Calculated properties

Formula & Case & Functional & Remark & Result \\
\hline
atomic C adsorbed on Ni/Si-terminated NiSi(111) precovered with 13.0 Si per nm² & 1.16 nm² cell & rev-vdW-DF2 & the surface itself rearranges & minimum adsorbate–surface C–Si distance 1.85 Å \\
surface-bound CH$_3$NCH$_2$ on silicon-terminated CoSi$_2$(111) & - & rev-vdW-DF2 & - & minimum adsorbate–surface C–Si distance 1.97 Å; minimum adsorbate–surface N–Si distance 1.85 Å; minimum adsorbate–surface N–Co distance 2.04 Å; d_C–H of the adsorbed species 1.10 Å; max. C-N bond length (adsorbate) 1.49 Å \\